formula & space group & case & method & remark & initial-state part of the S 2p shift (relative to S on O's site at charge 0) [eV] \\
\hline
alpha-quartz SiO₂ & P3₂21 & S–Al complex (S_O–Al_Si), charge +3, atom: S with 2 O at 1.60 to 1.78 Å, part of the defect & r2SCAN ΔSCF & such values missed their lab check, which had only other elements & 6.69 \\